DFT results

crystal & space group & case & method & calculated band gap [eV] & experiment \\
\hline
C$_{2}$N$_{4}$O$_{4}$Te$_{3}$ & C2/c & - & r2SCAN+D3(BJ) & 0.7 & - \\
Ti$_{4}$MnAu$_{3}$ & P4/mmm & - & HSE06 hybrid DFT & 0.0 & - \\
Sc$_{2}$SeTe$_{2}$ & R$\bar{3}$m & under biaxial strain of +0.8% in the (0001) plane & r2SCAN meta-GGA & 0.6 & - \\
K3RhClF5 & Cm & - & Hartree-Fock & 13.4 & - \\
V$_{3}$PdCu & I4mm & - & r2SCAN meta-GGA & 0.0 & - \\
Hf$_{3}$B$_{2}$N & P$\bar{3}$m1 & uniaxially strained by +2.4% along [0001] & HSE06 hybrid DFT & 0.0 & - \\
C$_{10}$H$_{12}$O$_{8}$ & P$\bar{1}$ & under 1.5 GPa pressure & MGGAC & 3.6 & - \\
AgAlGeO$_{4}$ & I$\bar{4}$ & I$\bar{4}$ site ordering, fraction of unlike pairs = 33% & HLE17 & 1.8 & - \\
CdSnN2 & I41/amd & - & HSE06 hybrid DFT & 0.0 & - \\
Ag$_{5}$CoSn$_{2}$ & R3m & - & HSE06 hybrid DFT & 0.0 & - \\
WSnTe$_{4}$ & Cm & - & HSE06 hybrid DFT & 0.0 & - \\
YTi$_{2}$Co$_{3}$ & P4/mmm & - & EV93 & 0.0 & - \\
TaFe$_{4}$Hg & F$\bar{4}$3m & same cell size and shape as TaFe$_{4}$Zn & TPSS & 0.0 & - \\
B1 yttrium(III) nitride & - & - & HSE06 hybrid DFT & 1.1 & band gap = 1.5 eV \\
BaNb$_{4}$O$_{6}$ & P4/mmm & - & HSEsol & 0.0 & - \\
La4O3 & I4/mmm & +1% biaxial strain in the (001) plane & TPSS & 0.0 & - \\